At the r2SCAN shifted to the HSE06 gap + SOC level, FrSbF6 (R-3) shows an ordinary refractive index at 589 nm of 1.46 and an index of refraction for c-polarized light (589 nm) of 1.47.

According to r²SCAN, La₄Pt₂Au₅ (P2/m, no. 10) has an absorption cross section per particle volume (C_abs/V) for a small sphere immersed in water, 400 to 700 nm of 19 μm²/μm³ and an absorption cross section per particle volume (C_abs/V) for a small sphere immersed in water, 700 to 1350 nm of 8.1 μm²/μm³.